DFT results

compound	system	functional	remark	ε(+2/+1) − E_VBM, a-InGa3Zn2O8 [eV]
an O vacancy near the interface of amorphous Al2O3 on amorphous InGa3Zn2O8	1.2 Å into the amorphous Al2O3 from interface 1	HISS	one site in one model; one charge is only metastable; a nearby site is lower; a lower state of another sort isn't counted; includes a wider rearrangement of the stack; a lower structure may be missing; the same calculation in HSE06 missed its lab check	4.20